First-principles data

hexagonal Ni2Ge (space group P63/mmc), chromium atom occupying a germanium lattice site (CrGe), 25% Cr-doped by vdW-DF-cx => electronic DOS in a window of about ±0.4 eV centered on the Fermi energy 0.836 states/eV per atom, spin polarization around the Fermi energy 17.59 %, total spin magnetic moment of the cell 2.905 μB, largest single-site spin moment (m_max) 2.305 μB
trigonal AsP (space group P3m1), neutral phosphorus vacancy (VP), periodic cell with 36 atoms by r2SCAN+D3(BJ) => electronic DOS in a window of about ±0.4 eV centered on the Fermi energy 0.189 states/eV per atom
LaAg3Al (space group I4mm), In substituting for Al, 1 in 5 by optB88-vdW => electronic DOS in a window of about ±0.4 eV centered on the Fermi energy 0.724 states/eV per atom
hexagonal Mg2Ni3In3 (space group P63/mcm) by DFT-PBEsol => electronic DOS in a window of about ±0.4 eV centered on the Fermi energy 0.375 states/eV per atom
RuPt4Pd3 (space group I4/mmm), neutral C interstitial, 32-atom cell by DFT-r2SCAN => electronic DOS in a window of about ±0.4 eV centered on the Fermi energy 1.295 states/eV per atom
rhombohedral Ti2V11 (space group R-3m) by DFT (LDA) => electronic DOS in a window of about ±0.4 eV centered on the Fermi energy 1.318 states/eV per atom
Ta2Ru3Co3 (space group P-4m2) by EV93 => electronic DOS in a window of about ±0.4 eV centered on the Fermi energy 1.121 states/eV per atom
orthorhombic PbSiC2 (space group Amm2) by DFT-HSE06 => electronic DOS in a window of about ±0.4 eV centered on the Fermi energy 0.183 states/eV per atom
cubic Nb6FeSn (space group Pm-3), lead atom occupying a tin lattice site (PbSn), substituted fraction x = 1/4 by DFT-PBEsol => electronic DOS in a window of about ±0.4 eV centered on the Fermi energy 0.996 states/eV per atom, spin polarization around the Fermi energy 13.01 %, total spin magnetic moment of the cell 1.89 μB, largest single-site spin moment (m_max) 0.861 μB
tetragonal MgLa2Cu4Si3 (space group P-4m2), mercury atom occupying a magnesium lattice site (HgMg), substituted fraction x = 1/4 by DFT (LDA) => electronic DOS in a window of about ±0.4 eV centered on the Fermi energy 0.428 states/eV per atom
tetragonal V5RhSi2 (space group P-4m2), neutral vanadium vacancy (Vac(V)) (site 1 of 2), periodic cell with 32 atoms by DFT-PBEsol => electronic DOS in a window of about ±0.4 eV centered on the Fermi energy 0.780 states/eV per atom
triclinic CaMg11Pd (space group P-1), neutral helium in an interstitial position (He(i)), periodic cell with 26 atoms by DFT-PBEsol => electronic DOS in a window of about ±0.4 eV centered on the Fermi energy 0.468 states/eV per atom
ScMnGe (space group P4/nmm) by DFT-HSE06 => electronic DOS in a window of about ±0.4 eV centered on the Fermi energy 0.363 states/eV per atom, spin polarization around the Fermi energy -39.06 %, largest single-site spin moment (m_max) 3.836 μB
orthorhombic MnCo2Ga8 (space group Cmmm) by DFT-r2SCAN => electronic DOS in a window of about ±0.4 eV centered on the Fermi energy 0.435 states/eV per atom, spin polarization around the Fermi energy -11.77 %, largest single-site spin moment (m_max) 2.432 μB
cubic Ag7Al (space group Fm-3m), thallium atom occupying an aluminum lattice site (TlAl), substituted fraction x = 1/4 by DFT-r2SCAN (remark: doubtful) => electronic DOS in a window of about ±0.4 eV centered on the Fermi energy 0.234 states/eV per atom
hexagonal Sc5Te3 (space group P63/mcm), zirconium atom occupying a scandium lattice site (ZrSc) (8-fold site), 5% Zr-doped by DFT-PBEsol => electronic DOS in a window of about ±0.4 eV centered on the Fermi energy 0.841 states/eV per atom